DFT results

Cs3Pa3ZrTe8 (R-3m) by r²SCAN+rVV10 -> field gradient Vzz (Cs) -10.5 ×10²¹ V/m², field gradient's asymmetry (Cs) 0.41, quadrupole coupling size (Cs) 0.873 MHz, highest NQR line (Cs) 0.184 MHz, field gradient Vzz (Zr) -0.42 ×10²¹ V/m², field gradient's asymmetry (Zr) 0.00
C12H14N4O6Zn (P-1) by r²SCAN+rVV10 -> field gradient Vzz (Zn) -4.26 ×10²¹ V/m², field gradient's asymmetry (Zn) 0.36, quadrupole coupling size (Zn) 12.6 MHz, highest NQR line (Zn) 3.68 MHz
CH4CsN3 (cesium guanidinate) (Pnma) by r²SCAN+rVV10 -> field gradient Vzz (Cs) -1.40 ×10²¹ V/m², field gradient's asymmetry (Cs) 0.35, quadrupole coupling size (Cs) 0.116 MHz, highest NQR line (Cs) 0.025 MHz, field gradient Vzz (C) 2.90 ×10²¹ V/m², field gradient's asymmetry (C) 0.55
Na2RhH2F8 (C2/m) by r2SCAN meta-GGA -> field gradient Vzz (H) 3.09 ×10²¹ V/m², field gradient's asymmetry (H) 0.00, quadrupole coupling size (H) 0.213 MHz, highest NQR line (H) 0.160 MHz
Sr2Ni4Sn3Ge (P-4m2) by r2SCAN meta-GGA -> field gradient Vzz (Sr) 0.87 ×10²¹ V/m², field gradient's asymmetry (Sr) 0.48, quadrupole coupling size (Sr) 6.42 MHz, highest NQR line (Sr) 1.05 MHz, field gradient Vzz (Ge) -8.23 ×10²¹ V/m², field gradient's asymmetry (Ge) 0.00
TlCuFeBr5 (C2/c) by r²SCAN+U+rVV10 -> field gradient Vzz (Tl) 5.49 ×10²¹ V/m², field gradient's asymmetry (Tl) 0.21, field gradient Vzz (Cu) -8.53 ×10²¹ V/m², field gradient's asymmetry (Cu) 0.20, quadrupole coupling size (Cu) 45.4 MHz, highest NQR line (Cu) 22.8 MHz
MgAgZn (Imma) by r2SCAN meta-GGA -> field gradient Vzz (Mg) 0.28 ×10²¹ V/m², field gradient's asymmetry (Mg) 0.52, quadrupole coupling size (Mg) 1.36 MHz, highest NQR line (Mg) 0.389 MHz, field gradient Vzz (Ag) -6.86 ×10²¹ V/m², field gradient's asymmetry (Ag) 0.13
ScNi2P2 (I4/mmm) by r2SCAN meta-GGA -> field gradient Vzz (Sc) -0.83 ×10²¹ V/m², field gradient's asymmetry (Sc) 0.00, quadrupole coupling size (Sc) 4.44 MHz, highest NQR line (Sc) 0.951 MHz, field gradient Vzz (Ni) 1.09 ×10²¹ V/m², field gradient's asymmetry (Ni) 0.00
AgTaF6 (silver hexafluorotantalate) (R-3) by r2SCAN meta-GGA -> field gradient Vzz (Ag) -2.54 ×10²¹ V/m², field gradient's asymmetry (Ag) 0.00, field gradient Vzz (Ta) -3.01 ×10²¹ V/m², field gradient's asymmetry (Ta) 0.00, quadrupole coupling size (Ta) 231 MHz, highest NQR line (Ta) 49.5 MHz
TiMoSi (Pnma) by r2SCAN meta-GGA -> field gradient Vzz (Ti) 1.95 ×10²¹ V/m², field gradient's asymmetry (Ti) 0.31, quadrupole coupling size (Ti) 11.7 MHz, highest NQR line (Ti) 2.48 MHz, field gradient Vzz (Mo) -6.03 ×10²¹ V/m², field gradient's asymmetry (Mo) 0.39
YCo2B2C (I4/mmm) by r2SCAN meta-GGA -> field gradient Vzz (B) -1.08 ×10²¹ V/m², field gradient's asymmetry (B) 0.00, quadrupole coupling size (B) 1.06 MHz, highest NQR line (B) 0.530 MHz, field gradient Vzz (C) -1.43 ×10²¹ V/m², field gradient's asymmetry (C) 0.00
Zr2Ru3Ga2 (C2/m) by r2SCAN meta-GGA -> field gradient Vzz (Zr) 6.55 ×10²¹ V/m², field gradient's asymmetry (Zr) 0.45, quadrupole coupling size (Zr) 27.9 MHz, highest NQR line (Zr) 8.06 MHz, field gradient Vzz (Ga) -8.61 ×10²¹ V/m², field gradient's asymmetry (Ga) 0.09
Cu6InO8 (Fm-3m) by r2SCAN meta-GGA -> field gradient Vzz (Cu) -0.76 ×10²¹ V/m², field gradient's asymmetry (Cu) 0.36, quadrupole coupling size (Cu) 4.06 MHz, highest NQR line (Cu) 2.07 MHz, field gradient Vzz (In) -1.44 ×10²¹ V/m², field gradient's asymmetry (In) 0.01
AlTeI (C2/m) by r²SCAN+rVV10 -> field gradient Vzz (Al) -1.07 ×10²¹ V/m², field gradient's asymmetry (Al) 0.06, quadrupole coupling size (Al) 3.78 MHz, highest NQR line (Al) 1.13 MHz, field gradient Vzz (Te) -9.56 ×10²¹ V/m², field gradient's asymmetry (Te) 0.91
Eu5(BO3)3F (Pnma) by r2SCAN meta-GGA -> field gradient Vzz (F) -0.61 ×10²¹ V/m², field gradient's asymmetry (F) 0.54
MgHgTe2 (C2/c) by r²SCAN+rVV10 -> field gradient Vzz (Mg) -1.41 ×10²¹ V/m², field gradient's asymmetry (Mg) 0.84, quadrupole coupling size (Mg) 6.79 MHz, highest NQR line (Mg) 1.84 MHz, field gradient Vzz (Te) 40.8 ×10²¹ V/m², field gradient's asymmetry (Te) 0.15